Formula  Space group  Case  Method  Remark  Result
chlorine interstitial defect in amorphous In-Ga-Zn oxide of metal composition In:Ga:Zn = 3:1:1  -  mean of the values at the individual sites  HSE06 (relaxed in HSE06)  a learned potential made the glass; not checked against measurements; a lower hop is often missed; one hop doesn't show how mobile it is  lowest single-hop migration barrier of Cl, charge -1 1.02 eV
the gas-phase dissociation NbF5(NCMe) → NbF4(NCMe) + F  -  NCMe: acetonitrile  r²SCAN-D4//ωB97X-D3(BJ)  not checked against measurements  dissociation energy at 0 K 5.50 eV
P diffusion along the Mo(110)/Ti-terminated TiN(111) coincidence interface  -  14:13 surface unit cells, twist angle 0.8°, in-plane strain in TiN of 0.2% and -2.7%  DFT (PBEsol)  the same calculation in r2SCAN missed its lab check; an idealized interface  activation energy for diffusion along [-111] (including any defect formation energy) 3.55 eV; activation energy for diffusion along [1-12] (including any defect formation energy) 3.55 eV; activation energy difference relative to bulk diffusion, along the easiest direction -0.36 eV; minimum Q_gb plus segregation energy, relative to lattice diffusion -1.13 eV
gaseous GaCl2(NH3)  -  name: amminedichlorogallium  binary-encounter-Bethe (BEB) theory on G0W0 levels//ωB97X-D3(BJ)  not checked against measurements  electron kinetic energy at the ionisation cross-section peak (E_peak) 70 eV
monoclinic (P21/c) ZrO2 with Al on 6.25% of the cation sites and Cl on 3.12% of the anion sites  -  stress-free, one quasi-random Zr30Al2O62Cl2 cell  DFT-LDA  not checked against measurements  mean optical dielectric constant 5.23
cobalt  No. 194  decohesion at a (0001) layer of hafnium atoms substituting for cobalt, hafnium sheet concentration 4.78/nm², equivalent to 1 in every 4 primitive planar cells, neutral supercell, split at an interlayer distance of 1.98 Å  DFT (PBEsol)  -  traction at a rigid opening displacement of 2.2 Å 6.44 GPa
the gas-phase ion-pair formation e⁻ + Sc(NHMe)3 → Sc(NHMe)2⁺ + NHMe⁻ + e⁻  -  -  CCSD(T)//ωB97X-D3(BJ)  not checked against measurements  thermochemical onset at 0 K 9.25 eV
the gas-phase dissociative electron attachment e⁻ + In(OH)(Me-amd)2 → In(OH)(Me-amd) + Me-amd⁻  -  Me-amd: N,N'-dimethylacetamidinato  B2GP-PLYP-D3(BJ)//ωB97X-D3(BJ)  not checked against measurements  thermochemical onset at 0 K 1.67 eV
rhombohedral perovskite lanthanum aluminate  -  pair made of a Sr dopant on a La site and a Mg dopant on an Al site (Sr_La–Mg_Al), lowest-energy configuration for each charge state  r2SCAN meta-GGA  rough, as the host's stress is far from linear; the pair may not be bound; one charge would lose its carrier to a band; not checked against measurements  linear pressure coefficient of ε(0/-2) − E_VBM -12 meV/GPa; pressure coefficient of E_C − ε(0/-2) 6 meV/GPa
unsupported (-111) nanosheet comprising 6 cationic layers of m-ZrO2 (P21/c)  -  bare, doped with 2 N for O and 1 O vacancy per 44 Å² cell, dopants in the second cation layer  r²SCAN on r²SCAN+rVV10 geometries  the same calculation in r2SCAN+rVV10 missed its lab check; includes a move of the O vacancy to the surface  E_seg relative to the film center (negative favors segregation) -0.438 eV per N
GaN(10-10), clean surface  -  band of the Si-N stretch of N bonded to three Ga and Si (mixed with the symmetric Ga-N stretch of N bonded to three Ga and Si; one mode per cell) at the reacting site after the step SiMe3(NMe2) → SiMe3* + NMe2*, slab model with a cell area of 1.0 nm²  rev-vdW-DF2  the product may have lower forms  wave number (harmonic) 734 cm-1
CH3OH* → CH3O* + H* on Ir(111) precovered with 1.9 hfac nm⁻²  -  1.61 nm² cell, hfac: hexafluoroacetylacetonate  optB88-vdW//rev-vdW-DF2  not checked against measurements  energy change of the surface reaction, each species adsorbed on its own 0.36 eV
α-cristobalite SiO2(101) with 4.9 single silanols per nm²  -  reaction O-SiH3* + O → O-SiH2* + OH (hydrogen abstraction by a radical; following O-H* + SiH3(NiPr2) → O-SiH3* + HNiPr2; the grafted Si is bonded to one O of the surface), 1.63 nm² cell  HSE06-D3(BJ)//r²SCAN+rVV10  -  theoretical pre-reaction bandgap of the thin slab with surface states included 7.51 eV; position of the slab's highest filled level on the vacuum scale prior to the reaction step -8.85 eV; slab ε_LUMO referenced to the vacuum level (before reaction) -1.34 eV; theoretical E_gap (thin slab, incl. surface states, after reaction, any gas product removed) 3.08 eV; post-reaction HOMO level of the slab relative to E_vac (any gaseous by-product removed) -6.02 eV; slab LUMO energy relative to vacuum after the reaction step (any gaseous product removed) -2.93 eV
oxygen interstitial close to the amorphous Al2O3/amorphous InGa3Zn2O8 interface  -  0.8 Å past interface 1 into the amorphous InGa3Zn2O8, for q = +1 bound to 1 O + 1 Zn, for q = -2 bound to 1 Al + 1 Ga + 1 Zn  HSE06 hybrid DFT  one site in one model; a metastable level; the glass itself may hold the carrier; includes a wider rearrangement of the stack; the defect moves or rebonds away from this site; its depth differs with its charge; this method missed its lab check  0/-1 CTL referenced to the VBM of amorphous InGa3Zn2O8 2.72 eV; depth of the (0/-1) defect level below the conduction band edge of amorphous InGa3Zn2O8 0.14 eV; 0/-1 CTL referenced to the VBM of amorphous Al2O3 2.47 eV; depth of the (0/-1) defect level below the conduction band edge of amorphous Al2O3 2.97 eV
alpha-alumina  -  pair made of a Cl dopant on an O site and a Ca dopant on an Al site (Cl_O–Ca_Al), charge +1, spin 1/2, about C1 symmetry, nucleus: Al with 6 O at 1.80 to 2.04 Å, 2.01 Å from the atom with the most spin  DD-PBE0 on HSE06 geometries  -  ²⁷Al nuclear quadrupole coupling constant (NQCC) 5.58 MHz; integrated spin magnetization in the atom's Voronoi volume -0.008 electrons
a-InGaO (In:Ga = 1:2)  -  In atom (bonded to 7 O; 3.45 Å from the defect) at an O vacancy holding two H (charge +2; as one H on metal and a hydroxyl; the missing O was bonded to 2 Ga; nearest metals Ga at 1.8 Å, Ga at 2.0 Å, Ga at 2.7 Å, In at 3.3 Å and In at 3.5 Å)  r2SCAN meta-GGA  such values missed their lab check, which had only other elements; a learned potential made the glass  indium-115 quadrupolar coupling C_Q -91 MHz; electric field gradient asymmetry parameter 0.23
third intermediate in the aqueous cleavage of the Ge-N bond of GeF3-NH2 (a cluster model of the oxidised surface of a nitride of Ge) by HF2⁻  -  3 further explicit waters, etchant at 1 mol/L, associative path; at this point: adduct  ωB97M-V/SMD//B3LYP-D4  -  Wiberg bond order (WBO) of the germanium–nitrogen bond to the leaving group 0.58; IAO-derived charge of the germanium center 1.86 e; IAO-derived partial atomic charge on the N being displaced -0.76 e; new-bond Ge–O Wiberg index 0.79
Si-Si scission by OH⁻(aq) (Si model cluster: SiF3-SiH2SiH3)  -  associative pathway, 3 additional explicit waters, etchant concentration 1 mol/L  LC-ωPBE-D3(BJ)/SMD//B3LYP-D4  this method missed its lab check  Gibbs energy ΔG of the post-reactive complex relative to the reactants at infinite separation (25 °C) -163.5 kJ mol⁻¹
β-Si3N4(0001) slab terminated by 6.0 NH2 and 6.0 NH per square nanometer of surface  -  Zr atom (in a molecule with no bond to the surface; bonded to 3 N and 5 C) of intact adsorbed ZrCp(NMe2)3, at a coverage of 0.67/nm²  PBEsol ΔSCF on r²SCAN+rVV10 geometries  its lab check passed, but had no case like this; its calibration, in a metal, may not carry over; less sure for a transition metal in a compound  Zr 3d5/2 core ionization energy (relative to the vacuum level of the surface with no adsorbate, calibrated using one experimental peak) 184.60 eV
hafnium silicate  No. 141  Zn dopant on a Hf site (Zn_Hf), charge -1, spin 1/2, about Cs symmetry, nucleus: Zn with 6 O at 2.06 to 2.26 Å, part of the defect, 2.7 Å from the atom with the most spin  DD-PBE0 on HSE06 geometries  this charge is never the stable one; the isotropic part lacks core polarization  a_iso(⁶⁷Zn) -5.82 MHz; Zn-67 anisotropic HFCC A_dip (A∥ = A_iso + 2A_dip) 0.64 MHz
polar orthorhombic ZrO2 with Ce substituting for 6.25% of the cations  -  ε = +1% (biaxial), (111) film, Zr30Ce2O64 SQS supercell, uniform P reversal, spacer and polar layers trading places  r²SCAN+rVV10  not checked against measurements  polarisation switching barrier 28.7 meV per formula unit; E_reversed − E_initial (dopants fixed in place) 0.0 meV per formula unit; c-axis spontaneous polarization, half the polarization change on switching 48.4 μC/cm²; out-of-plane P_s 27.9 μC/cm²
O vacancy–N complex in the interface region of SiO2 on Si(001), model no. 3  -  in the amorphous SiO2, 0.4 Å away from interface 1  HSE06 hybrid DFT  one site in one model; the defect moves or rebonds away from this site; its rebonding leaves an atom further out short of a bond; this method missed its lab check  E(+1/0) − E_V, with E_V of Si 0.83 eV
amorphous In-Ga-Zn oxide (In:Ga:Zn = 1:1:4)  -  O atom (bonded to 1 In and 3 Zn; 3.77 Å from the defect) at an O vacancy (charge +2; the missing O was bonded to 2 In and 2 Zn; nearest metals Zn at 2.2 Å, Zn at 2.2 Å, Ga at 2.7 Å, In at 2.8 Å and In at 2.9 Å)  LAK on r²SCAN geometries  such values missed their lab check; a learned potential made the glass  ¹⁷O C_Q 2.71 MHz
4H-silicon carbide  No. 186  pair made of a F dopant on a C site and a C antisite on the Si site (F_C–C_Si), 4H polytype, charge +2, Cs symmetry, local vibrational mode: the 3rd highest of 3, mostly of atoms other than the defect's C and F, in a phonon gap  r2SCAN meta-GGA  -  mode kinetic energy fraction on the larger contributor of 2 nearby C atoms 0.20; mode kinetic energy fraction on the largest contributor of the 3 C neighbors 1.57 Å from the defect's C 0.19; proportion of the mode's vibrational kinetic energy localised on one C neighbour 1.57 Å from the C of the defect (2nd highest of 3 such neighbours) 0.19; proportion of the mode's vibrational kinetic energy localized on one C neighbor 1.57 Å from the C of the defect (3rd highest of 3 such neighbors) 0.08; squared amplitude of the normalized mass-weighted eigenvector on a nearby C atom (smaller value of 2 such atoms) 0.07
a-InGaZnO4 surface with an areal OH density of 6.9 × 10¹⁴ cm⁻²  -  reaction O-H* + Zr(NEtMe)4 → O-Zr(NEtMe)3* + HNEtMe (first ligand exchange), computational cell spanning 1.16 nm^2  r²SCAN+rVV10  one patch of a glass that a learned potential made  position of the slab's highest filled level on the vacuum scale prior to the reaction step -5.86 eV; slab ε_LUMO referenced to the vacuum level (before reaction) -4.00 eV
cubic diamond (carbon)  -  pair made of a substitutional Si dopant and a substitutional N dopant (Si_C–N_C), charge 0, spin 1/2, about Cs symmetry, nucleus: C with 3 C at 1.48 to 1.49 Å, with the most spin  HSE06 hybrid DFT  -  smallest-magnitude principal value of the ¹³C hyperfine tensor 115 MHz; A(¹³C) principal value (second largest in magnitude) 115 MHz; ¹³C hyperfine tensor eigenvalue with the largest absolute value 324 MHz; core spin-polarisation contribution to the ¹³C Fermi contact term -83.3 MHz
bare W(110)  -  surface W atom (bonded to 10 W, and to Br of the adsorbate; level with the adsorbate-free surface's top heavy atom; one of 2 alike) beside intact adsorbed HBr, coverage 0.88 per nm²  r²SCAN ΔSCF on r²SCAN+rVV10 geometries  its lab check passed, but had no case like this; at best metastable, as a reacted form is lower  W 4f7/2 core-level binding energy relative to E_F (calibrated against one experimental peak) 31.22 eV; binding energy offset of the tungsten 4f7/2 photoemission peak from the substrate's own peak -0.17 eV; W 4f7/2 CLS in the initial-state approximation, relative to the substrate peak 0.00 eV; W 4f7/2 core-level shift from the substrate line (final-state part only) -0.17 eV
commensurately strained Al0.25Ga0.75N on (0001) GaN  -  N atom (bonded to 1 H at 1.00 Å and 3 Ga at 1.96 Å; bonded to the added H; 3.9 Å into the GaN from the interface at the Ga face (0001) of GaN) at interstitial H (charge +1; 5.0 Å into the GaN from the interface at the Ga face (0001) of GaN) in a stack  HSE06 hybrid DFT  one small model of the interface; the alloy is an ordered stand-in  ground-state IAO charge of N -0.79 e
vacancy-compensated Ga-doped Pca2₁ ZrO2, Ga on 6.25% of cation sites and vacancies on 1.56% of O sites  -  ε = -1% (biaxial), (111) film, Zr30Ga2O63 SQS supercell, uniform P reversal, spacer and polar layers trading places  DFT-LDA  the same calculation in r2SCAN+rVV10 missed its lab check; the polar phase is strongly distorted; real films switch at far lower fields  intrinsic E_c from the steepest slope of the path (forward) 8.5 MV/cm; E_c,int from the path's maximum slope, backward direction 5.3 MV/cm
rutile SnO2  P42/mnm  Ir on Sn's site, net spin 2 μB at charge +1 and 1 μB at charge 0  HISS  -  ΔQ in the one-dimensional configuration coordinate diagram (+1/0) 1.16 amu^½ Å; max. atomic displacement, +1/0 0.05 Å
Zn adsorbed on free-standing single-layer 2H-MoS2  -  -  dielectric-dependent range-separated hybrid r²SCAN  -  thermodynamically stable charge state with the Fermi level at mid-gap 0.00 e; most positive stable charge state 1 e; most negative stable charge state 0.00 e
wurtzite AlN  P63mc  Si on Al's site next to a vacancy of Al, charge +1, spin 3/2, about C1 symmetry, nucleus: Al with 4 N at 1.86 to 1.92 Å, 4.6 Å from the atom with the most spin  r²SCAN on HSE06 geometries  the ground state is unsure  ²⁷Al nuclear quadrupole coupling constant (NQCC) -4.67 MHz; integrated spin magnetization in the atom's Voronoi volume -0.004 electrons